Boltzmann equation in r2SCAN+U gives MgNiO2 [R-3m, No. 166] (temperature: 300) a mean relative phonon linewidth at room temperature (BTE, r2SCAN+U) of 1.08 % and a proportion of κ_lat due to intermode phonon tunnelling at room temperature (Boltzmann transport, r²SCAN+U) of 1.04 %.

Boltzmann equation in r2SCAN+U gives ScAl2MoO6 [R-3m] (temperature: 300, grain: 20) a mean relative phonon linewidth at room temperature (BTE, r2SCAN+U) of 0.86 % and a proportion of κ_lat due to intermode phonon tunnelling at room temperature (Boltzmann transport, r²SCAN+U) of 1.66 %.